Computed values

Task: estimate the rev-vdW-DF2//r²SCAN+rVV10 result for the reaction O-MoCl4* + GeH4 → O-MoHCl3* + GeH3Cl (ligand swap with a co-reactant; following O-H* + MoCl5 → O-MoCl4* + HCl; the grafted Mo is bonded to one O of the surface) on α-cristobalite SiO₂(101) surface with a single-silanol density of 4.9 nm⁻² (periodic surface cell, 1.63 nm²) (remark: not checked against measurements).
Answer: ΔE‡ (from the adsorbed state) 0.74 eV, ΔE‡ measured from the infinitely separated reactants 0.62 eV, reverse barrier from the adsorbed products 0.73 eV and energetic span of the reaction path, desorption included (largest rise from any state to a later one) 0.74 eV

Task: estimate the RPBE//r²SCAN+rVV10 result for the etch step Cl2(g) → Cl (on a further Si) + Cl (on the site's own Si and its neighbour H), with the surface's Si-H (the named bond) parted (the first reaction of Cl2 near the Si-H end group's bond of (*Si)(*SiH)2SiH) on H/Si(110) at a coverage of one H on every top-layer Si atom (supercell cross-section 1.25 nm²) (remark: r2SCAN+rVV10 missed its lab check on barriers; a lower path may exist; another bond may react more easily).
Answer: barrier height ΔE‡ above the adsorbed pre-reaction complex 0.65 eV, transition-state energy minus the sum of the isolated reactant energies 0.67 eV and reverse barrier height 0.60 eV